Simulation summary

Q: What does r2SCAN+rVV10 give for a freestanding (111)-oriented HfO2 thin film 5 cation layers thick, cut from the ferroelectric orthorhombic Pca2_1 phase (polar axis along c, 4 HF adsorbed on each surface per 45 Å² cell) (remark: not checked against measurements)?
A: The mean cation q_Bader (cation layer 1 from the +P face) is 2.69 e, the mean cation q_Bader (cation layer 2 from the +P face) is 2.67 e, the mean cation q_Bader (cation layer 3 from the +P face) is 2.66 e, the mean cation q_Bader (cation layer 4 from the +P face) is 2.66 e and the mean cation q_Bader (cation layer 5 from the +P face) is 2.70 e.

Q: What does r2SCAN+rVV10 give for a free-standing (100) film of 8 cation layers cut from tetragonal (P42/nmc) ZrO2 (indexed on a 3.6 × 3.6 × 5.2 Å cell, with 3 × (O added as a peroxide) on each face per 37 Å² cell) (remark: not checked against measurements; it may have no barrier to the lower form; only metastable)?
A: The layer-averaged cation Bader charge (cation layer 1 from the surface, mean of top and bottom) is 2.63 e, the layer-averaged cation Bader charge (cation layer 2 from the surface, mean of top and bottom) is 2.67 e, the layer-averaged cation Bader charge (cation layer 3 from the surface, mean of top and bottom) is 2.69 e and the layer-averaged cation Bader charge (cation layer 4 from the surface, mean of top and bottom) is 2.69 e.